{"compound": "Ac2SiBr2", "space_group": "P-3m1", "method": "rVV10", "C33 [GPa]": 25.56, "C44 [GPa]": 17.56, "Poisson's ratio from the Hill-averaged bulk and shear moduli": 0.266}
{"compound": "Ti2Sn (001) surface", "space_group": "I4/mmm", "system": "film thickness 9.0 Å", "method": "DFT-r2SCAN", "specific surface energy [J/m^2]": 2.76}
{"compound": "ZrNb2CrC4", "space_group": "R3m", "method": "DFT-PBEsol", "computed energy gap [eV]": 0.00}
{"compound": "Zr5NbB4C", "space_group": "C2/m", "method": "DFT-HSE06", "formation energy from the elements [eV atom⁻¹]": -0.59}
{"compound": "AuGaSe2 (101) surface", "space_group": "P42/m", "system": "film thickness 13.2 Å", "method": "DFT (LDA)", "remark": "doubtful: it includes the strain energy of another functional's geometry", "specific surface energy [J/m^2]": 0.31}
{"compound": "Zr2Sb", "space_group": "I4/mmm", "method": "DFT-PBEsol", "density of states N(E) averaged over approximately E_F ± 0.2 eV [states/eV per atom]": 0.718}
{"compound": "Cr2Al3 (110) surface", "space_group": "P4132", "system": "film thickness 9.1 Å", "method": "DFT-HSE06", "computed energy gap [eV]": 0.00}
{"compound": "Tl2MnSnCl6 (11-20) surface", "space_group": "R-3", "system": "film thickness 11.1 Å", "method": "PBEsol+DMFT", "remark": "not the ground state", "largest long-lived d-shell local moment in the paramagnetic state [μB]": 4.849, "largest unscreened (instantaneous) d-shell local moment [μB]": 4.865}
{"compound": "TaW3S5Se3", "space_group": "Pm", "system": "neutral S-site vacancy (site 2 of 5), supercell of 24 atoms", "method": "rVV10", "density of states N(E) averaged over approximately E_F ± 0.4 eV [states/eV per atom]": 0.321}
{"compound": "Ba4PI5", "space_group": "C2/m", "method": "DFT-PBEsol", "remark": "without LO-TO splitting", "highest optical phonon frequency at Γ [cm-1]": 191}
{"compound": "BaHOI", "space_group": "Pnma", "system": "Y substituting for Ba, 1 in 8", "method": "optB86b-vdW", "remark": "doubtful: differences from other cells or methods may come from unequal k-meshes, smearings or other settings", "largest on-site spin moment [μB]": 0.398}
{"compound": "HfNbTi3C5", "space_group": "I4mm", "method": "MVS", "density of states N(E) averaged over approximately E_F ± 0.4 eV [states/eV per atom]": 0.198}
{"compound": "Zr3SnN", "space_group": "Cmcm", "system": "Ti atom occupying a Sn lattice site, substituted fraction x = 1/6", "method": "DFT-HSE06", "density of states N(E) averaged over approximately E_F ± 0.4 eV [states/eV per atom]": 0.429}
{"compound": "AcScTeO6", "space_group": "P312", "system": "neutral Sc interstitial, supercell of 27 atoms", "method": "DD-RSH-CAM", "computed energy of the lowest unoccupied state relative to the highest occupied state [eV]": 2.690, "net spin magnetic moment per cell [μB]": 1, "largest on-site spin moment [μB]": 0.185}
{"compound": "Cd5SSeTe3", "space_group": "Cm", "method": "DFT-HSE06", "computed largest eigenvalue gap in the neighborhood of the Fermi level [eV]": 1.000, "computed energy of the lowest unoccupied state relative to the highest occupied state [eV]": 1.000}
{"compound": "Rh4Co6NiRu", "space_group": "P-1", "method": "DFT-PBEsol", "density of states N(E) averaged over approximately E_F ± 0.4 eV [states/eV per atom]": 1.385, "spin polarization near the Fermi level [%]": -15.13, "G_H [GPa]": 128.2, "Hill-averaged Young's modulus [GPa]": 328.1, "Γ-point frequency of the computational cell's topmost phonon branch [cm-1]": 280.6, "largest on-site spin moment [μB]": 1.735}